Calculated properties

At the r2SCAN+rVV10 level, CsK3Si2As4 (010) [Pmma] (remark: the crystal distorts in a learned potential) shows a depth of the conduction band minimum below the vacuum level in semilocal DFT of 1.49 eV and a semilocal ionization energy of 2.38 eV.
At the r2SCAN level, Cs3AuI2 [P-3m1] shows a m*e along the lightest axis of 0.31 m₀, a largest principal value of the conduction-band effective mass tensor of 0.90 m₀, a CB to CB+1 separation ΔE at the CBM k-point of 0.41 eV, a smallest vertical gap to the next band up among states near the conduction band edge of 0.32 eV, an energy separation between the CBM and the opposite-spin conduction band edge of 0.00 eV and a hole effective mass in the lightest direction of 2.34 m₀.
At the a learned potential, on slabs that it relaxed and DFT didn't level, Mg3HgTe4 [P-43m] shows an area-weighted surface energy of the Wulff shape (MLIP-relaxed slabs, no DFT relaxation) of 0.43 J/m², a percentage area of the dominant form in the equilibrium habit, from slabs optimised with a machine-learned interatomic potential and not DFT of 81 %, a Wulff shape flatness (MLIP-relaxed slabs, no DFT relaxation) of 1, an elongation of the Wulff construction from slabs optimized with a machine learning interatomic potential but not with DFT of 1 and a Wulff shape sphericity (MLIP-relaxed slabs, no DFT relaxation) of 0.93.
At the r2SCAN level, GdCuGe24Si32P5H [P1] shows a calculated density of 3.78 g/cc, a ΔE vs. competing phases of 68 meV per atom and an atomization energy per atom of 4.23 eV/atom.